DFT results

Compound  Symmetry  Method  Result
Tl2YInCl6  R3  r2SCAN+rVV10  ⟨V_Bader⟩(Tl) 33.5 Å3; ⟨V_Bader⟩(Y) 13.9 Å3; ⟨V_Bader⟩(In) 29.5 Å3; ⟨V_Bader⟩(Cl) 32.2 Å3
InRhIrO6  P-31c, trigonal  DFT-r2SCAN  ⟨V_Bader⟩(In) 12.0 Å3; ⟨V_Bader⟩(Rh) 10.9 Å3; ⟨V_Bader⟩(Ir) 11.0 Å3; ⟨V_Bader⟩(O) 11.7 Å3
Nb2AuC  R3m, rhombohedral  DFT-r2SCAN  ⟨V_Bader⟩(Nb) 13.2 Å3; ⟨V_Bader⟩(Au) 22.5 Å3; ⟨V_Bader⟩(C) 11.0 Å3
CeAg2HgCl8  P2/m, monoclinic  r2SCAN+rVV10  ⟨V_Bader⟩(Ag) 19.1 Å3; ⟨V_Bader⟩(Ce) 17.8 Å3; ⟨V_Bader⟩(Hg) 21.3 Å3; ⟨V_Bader⟩(Cl) 29.2 Å3
Tm2Mn12P7  P-6, hexagonal  DFT-r2SCAN  ⟨V_Bader⟩(Tm) 14.1 Å3; ⟨V_Bader⟩(Mn) 11.3 Å3; ⟨V_Bader⟩(P) 18.1 Å3
Ba2AgAu3Zn4  P-4m2  DFT-r2SCAN  ⟨V_Bader⟩(Ba) 26.1 Å3; ⟨V_Bader⟩(Ag) 23.1 Å3; ⟨V_Bader⟩(Au) 28.4 Å3; ⟨V_Bader⟩(Zn) 16.7 Å3
Cs2Ca2NpS6  C2/m  r2SCAN+rVV10  ⟨V_Bader⟩(Cs) 37.3 Å3; ⟨V_Bader⟩(Ca) 13.5 Å3; ⟨V_Bader⟩(Np) 17.2 Å3; ⟨V_Bader⟩(S) 33.7 Å3
Ti5Rh4Pt  P4/mmm, tetragonal  DFT-r2SCAN  ⟨V_Bader⟩(Ti) 9.7 Å3; ⟨V_Bader⟩(Rh) 19.7 Å3; ⟨V_Bader⟩(Pt) 21.9 Å3
Sc2Cr4Si5  Ibam  DFT-r2SCAN  ⟨V_Bader⟩(Sc) 10.0 Å3; ⟨V_Bader⟩(Cr) 11.5 Å3; ⟨V_Bader⟩(Si) 17.0 Å3
Cs2Hg2GeBr4  I4/mmm, tetragonal  r2SCAN+rVV10  ⟨V_Bader⟩(Cs) 35.7 Å3; ⟨V_Bader⟩(Hg) 31.9 Å3; ⟨V_Bader⟩(Ge) 17.6 Å3; ⟨V_Bader⟩(Br) 35.9 Å3
C5H12N2S  C2/c, monoclinic  r2SCAN+rVV10  ⟨V_Bader⟩(C) 8.6 Å3; ⟨V_Bader⟩(H) 6.2 Å3; ⟨V_Bader⟩(N) 10.9 Å3; ⟨V_Bader⟩(S) 30.3 Å3
CaBi3  P-1  r2SCAN+rVV10  ⟨V_Bader⟩(Ca) 16.3 Å3; ⟨V_Bader⟩(Bi) 37.7 Å3
Sc3Fe4Si4  Immm, orthorhombic  DFT-r2SCAN  ⟨V_Bader⟩(Sc) 10.7 Å3; ⟨V_Bader⟩(Fe) 13.8 Å3; ⟨V_Bader⟩(Si) 19.2 Å3
Zr4TiGa3  Pmm2  DFT-r2SCAN  ⟨V_Bader⟩(Zr) 17.7 Å3; ⟨V_Bader⟩(Ti) 18.4 Å3; ⟨V_Bader⟩(Ga) 22.6 Å3
Ti5TaAl4  P4/mmm, tetragonal  DFT-r2SCAN  ⟨V_Bader⟩(Ti) 12.8 Å3; ⟨V_Bader⟩(Ta) 23.1 Å3; ⟨V_Bader⟩(Al) 19.5 Å3
CaPtGeSi2  I4mm, tetragonal  DFT-r2SCAN  ⟨V_Bader⟩(Ca) 13.6 Å3; ⟨V_Bader⟩(Pt) 26.8 Å3; ⟨V_Bader⟩(Ge) 20.4 Å3; ⟨V_Bader⟩(Si) 15.5 Å3